DFT results

orthorhombic MoW₂TiSi₈ in Pmmm; DFT-HSE06; mean atomic volume: 13.4 A^3/atom
orthorhombic Co₃Nb in Fmmm; MACE-MPA-0 (machine-learned potential); mean atomic volume: 12.4 A^3/atom